DFT results

We ran GGA-PBEsol on tetragonal Al₂PtFe [P4/mmm] (remark: without LO-TO splitting) and found that its highest Γ-point phonon frequency is 451 1/cm.